[r2SCAN+U] AgMnF6 (P-1): heat of formation = -2.1 eV atom⁻¹
[r2SCAN] Co3Zn4 (P-3m1): volume = 12 Å^3/atom
[r2SCAN] K4B9C14N5 (R3): heat of formation = -0.5 eV atom⁻¹
[r2SCAN] (101)-oriented Au2SiO3 surface (C2/c): surface energy = 0.7 J m-2
[r2SCAN] NaGdCd10O8S4 (P1): volume = 19 Å^3/atom
[r2SCAN] CaAlCrO4 (P21/m), (010) surface: surface energy = 1.2 J m-2
[HSE06] Sc2WO6 (P321): heat of formation = -3.0 eV atom⁻¹
[r2SCAN] BeTiN2 (P6_3mc), Va_N×: change in total cell magnetization due to one vacancy = 0.00 μ_B
[r2SCAN+rVV10] CsNa3In4Te8 (P4/mcc): average surface energy of the equilibrium crystal shape = 0.31 J m-2, surface area fraction of the dominant form on the equilibrium crystal shape = 34 %, flatness of the Wulff polyhedron = 1, elongation of the equilibrium crystal habit = 2.14, Wulff crystal sphericity = 0.88, energy of formation for a particle 5 nanometres in size = -0.683 eV atom⁻¹
[r2SCAN] YInTe2 (R-3m): G-modulus = 21 GPa, Young's modulus E = 51 GPa
[r2SCAN] KCuPtS3 (Cmcm): magnetization M = 0.0 Bohr magnetons per atom
[r2SCAN] Ba2Mg4Ni6Cu3 (R-3m): heat of formation = -0.1 eV atom⁻¹